Simulation summary

Q: What does PBEsol give for potassium aluminum bismuth hydride (KAlBiH) (No. 156)?
A: The maximum zone-centre vibrational frequency of the computational cell is 1539 cm^-1.

Task: estimate the rigid-ion Morse (force field) result for barium strontium zirconium oxide (BaSrZr₂O₆) (No. 187).
Answer: maximum zone-centre vibrational frequency of the computational cell 978.0 cm^-1

Task: estimate the HISS result for NbCoNiSi2 (F222) (remark: doubtful).
Answer: maximum zone-centre vibrational frequency of the computational cell 562.1 cm^-1 and mixing enthalpy with respect to I4/mmm NbNi₂Si₂ and I4/mmm NbCo₂Si₂ -79.96 meV atom⁻¹

Q: What does PBEsol give for magnesium aluminum gallium oxide (MgAlGaO₄) (No. 36)?
A: The maximum zone-centre vibrational frequency of the computational cell is 753.3 cm^-1 and the mixing enthalpy with respect to Cmcm MgAl₂O₄ and Cmcm MgGa₂O₄ is 5.887 meV atom⁻¹.